NbN [No. 187], tin diffusing by the vacancy mechanism, replacing nitrogen, with a nitrogen-site vacancy as its partner
functional: RPBE on r2SCAN geometries
remark: the same calculation in r2SCAN missed its lab check; an upper bound
diffusion activation energy at constant vacancy concentration: 3.08 eV

RuTi [No. 221], zirconium diffusing by the vacancy mechanism, from substitutional Zr on the Ru sublattice plus an Ru vacancy, the most stable pair having Zr on an Ti site
functional: optB86b-vdW on r2SCAN geometries
remark: the same calculation in r2SCAN missed its lab check; a structure wasn't relaxed in its final electronic state; may not be converged with the cell's size; an upper bound
diffusion activation energy at constant vacancy concentration: 3.86 eV

Ni2Si [No. 62], zinc diffusing by the vacancy mechanism, replacing nickel, paired with a nickel vacancy, b the shortest and c the longest axis
functional: r2SCAN
remark: this method missed its lab check
diffusion activation energy at constant vacancy concentration: 1.06 eV

RhAl [No. 221], tin diffusing by the vacancy mechanism, from substitutional Sn on the Rh sublattice plus an Rh vacancy, the most stable pair having Sn on an Al site
functional: PBEsol on r2SCAN geometries
remark: the same calculation in r2SCAN missed its lab check; may not be converged with the cell's size; an upper bound
diffusion activation energy at constant vacancy concentration: 3.05 eV

ZrN [Fm-3m], Sc migration by the vacancy mechanism, on Zr's site, paired with a vacancy of Zr
functional: PBEsol on r2SCAN geometries
remark: the same calculation in r2SCAN missed its lab check
diffusion activation energy at constant vacancy concentration: 4.55 eV

IrSi [No. 62], bismuth diffusing by the vacancy mechanism, replacing silicon, paired with a silicon vacancy, b the shortest and c the longest axis
functional: RPBE on r2SCAN geometries
remark: the same calculation in r2SCAN missed its lab check; an upper bound
diffusion activation energy at constant vacancy concentration: 0.81 eV

Ni2Al3 [No. 164], indium diffusing by the vacancy mechanism, from substitutional In on the Ni sublattice plus an Ni vacancy, the most stable pair having In on an Al site
functional: r2SCAN
remark: this method missed its lab check; an upper bound
diffusion activation energy at constant vacancy concentration: 1.75 eV

Ta2AlC [No. 194], tin diffusing by the vacancy mechanism, replacing aluminum, with an aluminum-site vacancy as its partner
functional: RPBE on r2SCAN geometries
remark: the same calculation in r2SCAN missed its lab check
diffusion activation energy at constant vacancy concentration: 0.36 eV